Formula  Space group  System  Theory  Remark  Formation enthalpy [eV]
ZnAu  No. 194  neutral V_Zn, Au-rich case, periodic cell with 32 atoms  PET-OMAD-S (machine-learned potential)  -  0.8
GeSi2C2Sn  No. 156  neutral O_i, 24-atom host supercell, chemical potentials taken from the elemental phases  SevenNet-l3i5 (machine-learned potential)  -  -1.7
GaIn6P7  R3m  neutral P vacancy (site 2 of 7), 42-atom cell, from the pure elements  AM05  doubtful: it includes the strain energy of another functional's geometry  2.4
CdNa2SiO4  No. 20  neutral V_O (site 2 of 2), 32-atom host supercell, chemical potentials taken from the elemental phases  LAK  doubtful: it includes the strain energy of another functional's geometry  4.8
Al2InSc2N5  No. 160  neutral V_Al (site 1 of 2), 40-atom host supercell, chemical potentials taken from the elemental phases  PBEsol  -  7.8
Mg2STe  P3m1  neutral Te vacancy, 36-atom cell, from the pure elements  MACE-MPA-0 (machine-learned potential)  -  3.1
SiGe  No. 12  neutral Cu_i, in-plane biaxial strain of -1%, (11-20) orientation (pseudocubic {110}), 36-atom simulation cell, Si-rich growth conditions  PBE  doubtful: it includes the strain energy of another functional's geometry  1.6
willemite-II Si3N4  I-43d  neutral N vacancy, 28-atom cell, N-rich  PBE  doubtful: it includes the strain energy of another functional's geometry  5.2
CuLaOTe  No. 129  neutral H_i, 32-atom host supercell, chemical potentials taken from the elemental phases  PBE  -  1.3
half-Heusler BiPtY  -  neutral Pt_Y, 24-atom host supercell, chemical potentials taken from the elemental phases  PBE  -  4.3
CdMgSSe  No. 25  neutral Mg_Cd, 32-atom host supercell, chemical potentials taken from the elemental phases  PBE+D3  doubtful: it includes the strain energy of another functional's geometry  -1.5
SnGeC2  -  neutral V_Ge in a sheet, 32-atom host supercell, chemical potentials taken from the elemental phases  MACE-MPA-0 (machine-learned potential)  -  5.6